Crystal & Space group & System & Theory & Result \\
\hline
Mn$_2$NbTa & P4/mmm, No. 123 & - & PBEsol & wavenumber of the lowest-lying optical phonon at the Brillouin zone centre (negative if imaginary) 110.5 cm-1 \\
PbMg$_4$SiO$_8$ & P3m1, No. 156 & - & PBEsol & wavenumber of the lowest-lying optical phonon at the Brillouin zone centre (negative if imaginary) 64.50 cm-1; average high-frequency dielectric constant 3.659; mean long-wavelength refractive index 1.913 \\
W$_2$VTiN$_4$ & Amm2, No. 38 & - & PET-OMAD-S (machine-learned potential) & wavenumber of the lowest-lying optical phonon at the Brillouin zone centre (negative if imaginary) 168.4 cm-1 \\
CuRhHfSi$_2$ & I$\bar{4}$m2, No. 119 & - & MACE-MPA-0 (machine-learned potential) & wavenumber of the lowest-lying optical phonon at the Brillouin zone centre (negative if imaginary) 87.33 cm-1 \\
Na2SrSnTe4 & I-42m & - & HSE12s & wavenumber of the lowest-lying optical phonon at the Brillouin zone centre (negative if imaginary) 50.06 cm-1 \\
Ta2Co & I4/mcm & +2% biaxial strain in the (110) plane, other dimensions held & HSE06 & wavenumber of the lowest-lying optical phonon at the Brillouin zone centre (negative if imaginary) 46.45 cm-1 \\
NaMg2AlS4 & I-42m & -1.2% biaxial strain in the (100) plane & r2SCAN+D3(BJ) & wavenumber of the lowest-lying optical phonon at the Brillouin zone centre (negative if imaginary) 114.3 cm-1; average high-frequency dielectric constant 3.779; mean long-wavelength refractive index 1.944 \\
MoB$_3$ & R$\bar{3}$m, No. 166 & +2.4% biaxial strain in (0001), no Poisson relaxation & HSE12s & wavenumber of the lowest-lying optical phonon at the Brillouin zone centre (negative if imaginary) 248.8 cm-1 \\
cubic V$_2$Hf & - & at the lattice parameters of TaV$_2$ & HSE06 & wavenumber of the lowest-lying optical phonon at the Brillouin zone centre (negative if imaginary) -99.53 cm-1 \\
SnPb$_3$S$_4$ & C2/m, No. 12 & ε$_{biax}$ = +1.5% in the (001) plane & r2SCAN & wavenumber of the lowest-lying optical phonon at the Brillouin zone centre (negative if imaginary) -71.98 cm-1 \\
AlAuPt$_2$ & P4/mmm, No. 123 & - & optB88-vdW & wavenumber of the lowest-lying optical phonon at the Brillouin zone centre (negative if imaginary) 87.55 cm-1 \\
Pd3Sn & Pmmn & on the lattice of Cu3Sn & PET-OMAD-S (machine-learned potential) & wavenumber of the lowest-lying optical phonon at the Brillouin zone centre (negative if imaginary) 99.79 cm-1 \\
anti-CdI2-type Ti2O & P-3m1 & -2% uniaxial strain along [1-100] & GFN1-xTB (tight binding) & wavenumber of the lowest-lying optical phonon at the Brillouin zone centre (negative if imaginary) 153.5 cm-1 \\
Lu$_4$SnC$_2$Bi & P$\bar{6}$m2, No. 187 & at the lattice parameters of Lu$_4$SnC$_2$Sb & PBEsol & wavenumber of the lowest-lying optical phonon at the Brillouin zone centre (negative if imaginary) 40.57 cm-1 \\
VCsOBrCl$_3$ & P1, No. 1 & +2% biaxial strain in (100), no Poisson relaxation & PBEsol & wavenumber of the lowest-lying optical phonon at the Brillouin zone centre (negative if imaginary) 33.55 cm-1 \\
AgAuCaGe$_2$ & I$\bar{4}$m2, No. 119 & at the lattice parameters of CaAuCuGe$_2$ & r2SCAN & wavenumber of the lowest-lying optical phonon at the Brillouin zone centre (negative if imaginary) 56.79 cm-1 \\